Simulation summary

* rutile GeO2, pair made of aluminum substituting for germanium and aluminum substituting for germanium, most stable configuration of each charge state: DD-r2SCAN (remark: the pair may not be bound; not checked against measurements) lowest principal value of the force dipole tensor at defect charge q = -2, Fermi level at the top of the valence band (positive when it dilates the crystal) -0.4 eV, median eigenvalue of Pij for q = -2 and EF = Ev (positive = lattice expansion) 1.8 eV, maximum eigenvalue of the elastic dipole tensor Pij for q = -2 and EF = E_VBM (positive = expansive) 2.0 eV
* hexagonal GaN, pair made of germanium substituting for gallium and zinc substituting for gallium, most stable configuration of each charge state: DD-r2SCAN (remark: not checked against measurements) lowest eigenvalue of the elastic dipole tensor in charge state 0 (positive for lattice expansion) 0.2 eV, intermediate principal elastic dipole component, charge 0 (sign convention: positive = expansive) 0.4 eV, P1 in the 0 charge state (elastic dipole principal values ordered P1 ≥ P2 ≥ P3, positive for dilatation of the crystal) 0.9 eV
* 4H-SiC (P63mc), Be on Si's site next to Cl on C's site, in its lowest form at each charge: DD-r2SCAN (remark: not checked against measurements) lowest eigenvalue of the elastic dipole tensor in charge state 0 (positive for lattice expansion) 11.0 eV, intermediate principal elastic dipole component, charge 0 (sign convention: positive = expansive) 11.3 eV, P1 in the 0 charge state (elastic dipole principal values ordered P1 ≥ P2 ≥ P3, positive for dilatation of the crystal) 13.9 eV
* monoclinic HfO2 (P21/c), pair made of carbon substituting for oxygen and lutetium substituting for hafnium, most stable configuration of each charge state: r2SCAN (remark: not checked against measurements) lowest principal value of the force dipole tensor at defect charge q = +3, Fermi level at the top of the valence band (positive when it dilates the crystal) 4.7 eV, median eigenvalue of Pij for q = +3 and EF = Ev (positive = lattice expansion) 13.6 eV, maximum eigenvalue of the elastic dipole tensor Pij for q = +3 and EF = E_VBM (positive = expansive) 21.5 eV
* θ-Al2O3 (C2/m), carbon interstitial, in the energetically most favorable arrangement on its migration route: r2SCAN (remark: not checked against measurements) lowest principal value of the force dipole tensor at defect charge q = -2, Fermi level at the top of the valence band (positive when it dilates the crystal) 14.5 eV, median eigenvalue of Pij for q = -2 and EF = Ev (positive = lattice expansion) 17.6 eV, maximum eigenvalue of the elastic dipole tensor Pij for q = -2 and EF = E_VBM (positive = expansive) 27.0 eV
* 2H-AlN, pair made of beryllium substituting for aluminum and carbon substituting for nitrogen, most stable configuration of each charge state: r2SCAN (remark: the pair may not be bound; not checked against measurements) lowest principal value of the force dipole tensor at defect charge q = -2, Fermi level at the top of the valence band (positive when it dilates the crystal) -12.1 eV, median eigenvalue of Pij for q = -2 and EF = Ev (positive = lattice expansion) 9.1 eV, maximum eigenvalue of the elastic dipole tensor Pij for q = -2 and EF = E_VBM (positive = expansive) 9.4 eV
* cubic Y2O3 (Ia-3), pair made of germanium substituting for yttrium and hafnium substituting for yttrium, most stable configuration of each charge state: HSE06 (remark: not checked against measurements) lowest eigenvalue of the elastic dipole tensor in charge state 0 (positive for lattice expansion) -8.1 eV, intermediate principal elastic dipole component, charge 0 (sign convention: positive = expansive) -1.7 eV, P1 in the 0 charge state (elastic dipole principal values ordered P1 ≥ P2 ≥ P3, positive for dilatation of the crystal) -0.5 eV
* cubic Sc2O3 (Ia-3), Zr on Sc's site next to Zr on Sc's site, in its lowest form at each charge: HSE06 (remark: the pair may not be bound; not checked against measurements) lowest principal value of the force dipole tensor at defect charge q = +2, Fermi level at the top of the valence band (positive when it dilates the crystal) 4.5 eV, median eigenvalue of Pij for q = +2 and EF = Ev (positive = lattice expansion) 4.7 eV, maximum eigenvalue of the elastic dipole tensor Pij for q = +2 and EF = E_VBM (positive = expansive) 4.9 eV
* β-Si3N4, pair made of aluminum substituting for silicon and silicon on the nitrogen site, most stable configuration of each charge state: r2SCAN (remark: the pair may not be bound; not checked against measurements) lowest eigenvalue of the elastic dipole tensor in charge state 0 (positive for lattice expansion) 13.0 eV, intermediate principal elastic dipole component, charge 0 (sign convention: positive = expansive) 35.9 eV, P1 in the 0 charge state (elastic dipole principal values ordered P1 ≥ P2 ≥ P3, positive for dilatation of the crystal) 40.6 eV
* diamond cubic Si (Fd-3m), Au on Si's site next to interstitial H, in its lowest form at each charge: r2SCAN lowest principal value of the force dipole tensor at defect charge q = -1, Fermi level at the top of the valence band (positive when it dilates the crystal) -1.1 eV, median eigenvalue of Pij for q = -1 and EF = Ev (positive = lattice expansion) 1.8 eV, maximum eigenvalue of the elastic dipole tensor Pij for q = -1 and EF = E_VBM (positive = expansive) 8.3 eV
* zinc blende GaAs (F-43m), iridium interstitial, most stable configuration of each charge state: HSE06 (remark: the spin is unsure) lowest principal value of the force dipole tensor at defect charge q = +1, Fermi level at the top of the valence band (positive when it dilates the crystal) 4.6 eV, median eigenvalue of Pij for q = +1 and EF = Ev (positive = lattice expansion) 6.8 eV, maximum eigenvalue of the elastic dipole tensor Pij for q = +1 and EF = E_VBM (positive = expansive) 14.6 eV
* wurtzite ZnO (P63mc), pair made of silver substituting for zinc and sodium substituting for zinc, most stable configuration of each charge state: DD-r2SCAN (remark: the pair may not be bound; not checked against measurements) lowest principal value of the force dipole tensor at defect charge q = -2, Fermi level at the top of the valence band (positive when it dilates the crystal) 9.9 eV, median eigenvalue of Pij for q = -2 and EF = Ev (positive = lattice expansion) 12.0 eV, maximum eigenvalue of the elastic dipole tensor Pij for q = -2 and EF = E_VBM (positive = expansive) 12.2 eV
* WC-type TaN, pair made of vanadium substituting for tantalum and a missing tantalum atom, in the energetically most favorable arrangement on its migration route: PBEsol (remark: not checked against measurements) minimum principal component of the elastic dipole tensor (positive = expansive) -32.0 eV, intermediate principal elastic dipole component (sign convention: positive = expansive) -11.5 eV, highest principal component of the elastic dipole tensor, P_max (positive for expansion of the host) -8.0 eV
* 3C-GaP, pair made of silicon substituting for gallium and tellurium substituting for phosphorus, most stable configuration of each charge state: HSE06 (remark: the pair may not be bound; not checked against measurements) lowest principal value of the force dipole tensor at defect charge q = +2, Fermi level at the top of the valence band (positive when it dilates the crystal) 7.6 eV, median eigenvalue of Pij for q = +2 and EF = Ev (positive = lattice expansion) 7.6 eV, maximum eigenvalue of the elastic dipole tensor Pij for q = +2 and EF = E_VBM (positive = expansive) 8.8 eV
* β-Ga2O3, pair made of magnesium substituting for gallium and silicon substituting for gallium, most stable configuration of each charge state: DD-r2SCAN (remark: the supercell may bias an open shell's anisotropy; not checked against measurements) lowest principal value of the force dipole tensor at defect charge q = +1, Fermi level at the top of the valence band (positive when it dilates the crystal) -2.6 eV, median eigenvalue of Pij for q = +1 and EF = Ev (positive = lattice expansion) -1.3 eV, maximum eigenvalue of the elastic dipole tensor Pij for q = +1 and EF = E_VBM (positive = expansive) 1.9 eV
* sinoite (Si2N2O), pair made of carbon substituting for nitrogen and the hydrogen interstitial, most stable configuration of each charge state: DD-r2SCAN (remark: not checked against measurements) lowest eigenvalue of the elastic dipole tensor in charge state 0 (positive for lattice expansion) -0.1 eV, intermediate principal elastic dipole component, charge 0 (sign convention: positive = expansive) 2.5 eV, P1 in the 0 charge state (elastic dipole principal values ordered P1 ≥ P2 ≥ P3, positive for dilatation of the crystal) 4.4 eV